Within r2SCAN, ordered SrSn1.5Ge0.5 (Pmm2, #25) is found to have a shear modulus of 14.7 GPa, a Young's modulus of 38.9 GPa, a Poisson ratio of 0.32, a density of 5.30 g/cm³, a hydrostatic bulk modulus of 35.2 GPa and a universal anisotropy index of 2.5. CaTlGeBr5 (C2/c, #15) was studied in r2SCAN+rVV10, where its energy above hull equals 66 meV/atom, its cohesive energy equals 3.27 eV/atom, its density equals 4.35 g/cm³ and its formation energy with spin-orbit coupling equals -1.240 eV/atom. Within r2SCAN+rVV10, AlCsSbH (R3m, #160) is found to have a gap slope with pressure of -20.5 meV/GPa, a calculated gap slope with log volume of 0.59 eV, a calculated least direct gap slope with log volume of -4.76 eV and a hydrostatic bulk modulus of 28.9 GPa. yttrium diselenide (P4/nmm, #129) was studied in r2SCAN, where its colour CIELAB (L*) equals 61, its colour CIELAB (a*) equals 18, its colour CIELAB (b*) equals 20 and its colour CIELAB (C*) equals 27. Within r2SCAN, Ir2Si (Fm-3m) is found to have a states at the Fermi level of 0.78 per eV per atom. Within r2SCAN, Ag2PdRhBa6 (P21/c, #14) is found to have a plasma frequency of 1.69 eV, a rms Fermi velocity of 2.40 ×10⁵ m/s, a resistivity times mean free path of 44.2 ×10⁻¹⁶ Ω m², a lowest plasma frequency of 1.45 eV, a highest plasma frequency of 1.93 eV and a resistivity times mean free path along best axis of 33.6 ×10⁻¹⁶ Ω m². Within HSE06, Rb3AcNp2Te6 (C2/m) is found to have a calculated band gap of 1.62 eV. MnCO7S (P21/m, #11) was studied in r2SCAN+U+rVV10, where its net magnetic moment equals 0.00 μB per atom. Within r2SCAN+rVV10, In2Pt3PdTe6 (P-3m1, #164) is found to have an electrons per atom (filled shells, In 5p) of 1.6, an electrons per atom (filled shells, Te 5s) of 1.8, a band centre from the Fermi level (filled shells, Te 5s) of -12.01 eV, an electrons per atom (filled shells, Te 5p) of 4.1 and a band centre from the Fermi level (filled shells, Te 5p) of -3.82 eV. Within r2SCAN+rVV10, HgAgRb2Cl6 (P21/c, #14) is found to have a sizes of spin moments (with spin-orbit coupling, Ag) of 0.31 μB. Au4CuSi (P-1, #2) was studied in r2SCAN, where its elastic constant (C11) equals 145 GPa, its elastic constant (C12) equals 121 GPa, its elastic constant (C13) equals 108 GPa, its elastic constant (C22) equals 160 GPa, its elastic constant (C23) equals 122 GPa and its elastic constant (C33) equals 172 GPa. Within r2SCAN, ZnSrB2O5 (C2, #5) is found to have a distance to the next valence band of 0.49 eV. Co9YSi4 (I4/mcm, #140) was studied in r2SCAN, where its states at the Fermi level per eV per atom of its element (Y 4d) equals 0.37, its states at the Fermi level per eV per atom of its element (Co 3d) equals 0.32 and its states at the Fermi level per eV per atom of its element (Si 3p) equals 0.21. PtNiCoV (Pmmm, #47) was studied in r2SCAN, where its states at the Fermi level equals 0.72 per eV per atom. NiTi3V2P6O24 (R3, #146) was studied in r2SCAN+U, where its bulk modulus equals 138 GPa. U3PbTl4O12 (Im-3m, #229) was studied in r2SCAN, where its electrons per atom (filled shells, Tl 6s) equals 1.8, its band centre from the valence band top (filled shells, Tl 6s) equals -3.09 eV, its electrons per atom (filled shells, Tl 6p) equals 0.5, its band centre from the valence band top (filled shells, Tl 6p) equals -3.01 eV, its electrons per atom (filled shells, Pb 6s) equals 1.8 and its band centre from the valence band top (filled shells, Pb 6s) equals -5.23 eV.